First-principles data

compound, space group, case, method, remark, result, measured
W3Ta2Zr, "P2/m, monoclinic", lattice parameters set to TiTa2W3 values, AM05, -, density of states N(E) averaged over approximately EF ± 0.2 eV 0.964 states/eV per atom, -
Al3CoMg2, "P63/mmc, hexagonal", -, PET-OMat-S (machine-learned potential), -, stiffness matrix element C44 52.33 GPa; Voigt-Reuss-Hill Poisson ratio ν_VRH 0.257; longitudinal sound velocity vl (polycrystalline) 6.815 km/s; transverse elastic wave velocity in the polycrystal 3.900 km/s; ΘD (elastic) 509.1 K, -
SnCo2Sc3, "P4/mmm, tetragonal", -, r²SCAN, doubtful: it relaxed to a cell whose proportions differ from the given one's by over 8%, magnetization M 0.3 μ_B/atom, -
4H-SnS2, -, -2.4% strain applied along the [11-20] axis, r2SCAN+rVV10, -, computed Eg^dir 1.856 eV, "unstrained SnS2 (CdI2 type (C6), P-3m1): smallest direct gap = 2.88 eV (direct transition, optical absorption)"
Co3V2, "I4/mmm, tetragonal", -, AM05, -, magnetization M 0.4 μ_B/atom, -
ZrAs2O6F2, "P-3m1, trigonal", external pressure of 4 GPa, r2SCAN0, -, computed energy gap 6.9 eV, -
Mo4NbSi, "Amm2, orthorhombic", -, vdW-DF3-opt1, -, enthalpy of formation -0.1 eV/atom, -
O3-CoNaO2, -, -, PBEsol, -, directional harmonic mean hole mass ⟨1/mh*⟩⁻¹ 4.274 m_0; arithmetic mean of the Voigt and Reuss shear moduli 93.16 GPa; Young's modulus E in the Hill approximation 232.2 GPa; stiffness matrix element C11 334.5 GPa; stiffness matrix element C12 94.35 GPa; stiffness matrix element C13 78.05 GPa, -
B2PAs, "P-4m2, tetragonal", -, LDA, -, computed Eg^dir 1.323 eV, -
TaTlRa2O6, "Fm-3m, cubic", -, DD-r2SCANH, -, computed Eg^dir 4.383 eV, -
GaHf2Sb3, "P-4m2, tetragonal", external pressure of 4.5 GPa, HSE06, -, lowest ω_opt(Γ) (< 0 if imaginary) 84.30 cm-1, -
TiGe2O6, "P-31m, trigonal", -, PBEsol, -, lowest ω_opt(Γ) (< 0 if imaginary) 156.1 cm-1; mean high-frequency relative permittivity 5.910; orientationally averaged refractive index in the long-wavelength limit 2.431; refractive index difference ne − no 0.111, -